Q: What does HISS give for interstitial molecular O2 in low-density amorphous InGaZnO4 (ρ = 5.24 g/cm³) (at a void-edge site hosting molecular O2 (S = 1) at q = 0, neither O coordinated to a metal) (remark: a learned potential made the glass; not checked against measurements, and a related check on crystals missed; one site in one model)?
A: The E_c − ε(0/2-) is 0.64 eV, the E_c − ε(0/1-) is 0.68 eV and the E_c − ε(1-/2-) is 0.61 eV.